Calculated properties

compound  symmetry  method  computed smallest direct gap [eV]  hole mass (harmonic mean over directions) [m_e]  shear modulus (Hill average) [GPa]  Young's modulus (Hill average) [GPa]  elastic constant C11 [GPa]  elastic constant C12 [GPa]
CaThF6  Fm-3m  HISS  10.10  1.793  20.86  55.49  142.7  10.15